Computed values

We ran PBEsol on Ge2NiSi2Zr [C2, monoclinic] and found that its ⟨d⟩ from the Zr site to its 14 NNs is 2.907 angstrom.
We ran PBE+D3(BJ) on AgGaSSe [P3m1, trigonal] and found that its E_f is -0.10 eV atom⁻¹.
We ran LDA (VWN) on PTa [P-6m2, hexagonal] and found that its N(E) within ~0.2 eV of E_F is 0.157 states/eV per atom and its mean carrier speed at the Fermi energy is 3.639 10⁵ m/s.
When a sheet of Nb2SSe3 is calculated with PBE (remark: doubtful), the vacuum work function is 5.72 eV.
When CaO6SrTi2 [I-42m, tetragonal] (-3.6% equibiaxial strain in (001), other strain components zero) is calculated with r2SCAN+D3(BJ)-ATM (remark: without LO-TO splitting), the highest phonon wavenumber at q = 0 (without LO–TO splitting) is 909 cm^-1.
When COY2 [R-3m, rhombohedral] is calculated with PBEsol, the atomic volume is 14.9 A^3/atom.
We ran PBEsol on HfTiO4 [I-4m2] (+2.4% biaxial strain in the (001) plane) and found that its atomic volume is 12.8 A^3/atom.
We ran PBEsol on MoW [R-3m, rhombohedral] (lattice fixed to that of NbMo) and found that its average nearest-neighbor distance is 2.711 angstrom and its ⟨d⟩ from the W site to its 6 NNs is 2.711 angstrom.
When BaHf2O6Sr [Imm2, orthorhombic] (pressure: 20 GPa) is calculated with HSE06+D3(BJ)-ATM, the computed energy band gap is 5.69 eV.
When TiTa [Cmmm] is calculated with CHGNet 0.3.0 (machine-learned potential) (remark: without LO-TO splitting), the highest phonon wavenumber at q = 0 (without LO–TO splitting) is 147 cm^-1.
When O6Pb2TiZr [P4/mcc, tetragonal] is calculated with PBEsol (remark: doubtful), the electron effective mass is 0.85 m₀.
When CdHgS4Zn2 [P1, triclinic] (ordered, space group Cm, 46% unlike pairs) is calculated with PET-OMat-S (machine-learned potential), the atomic volume is 23.3 A^3/atom.
When As3BGaIn [P3m1, trigonal] is calculated with SevenNet-l3i5 (machine-learned potential) (remark: without LO-TO splitting), the highest phonon wavenumber at q = 0 (without LO–TO splitting) is 620 cm^-1.
Measurements on BP (phase not stated) find a static permittivity of 11 (zero frequency). When wurtzite BP is calculated with PBEsol, the total (electronic + ionic) dielectric constant is 9.4.
We ran PBE+D3(BJ) on Ca2CdF8Sn [P4mm, tetragonal] (lattice fixed to that of Ca2PbSnF8) and found that its average nearest-neighbor distance is 2.244 angstrom and its ⟨d⟩ from the Cd site to its 5 NNs is 2.177 angstrom.
When fcc Ta is calculated with LDA, the N(E) within ~0.2 eV of E_F is 1.257 states/eV per atom and the mean carrier speed at the Fermi energy is 5.528 10⁵ m/s.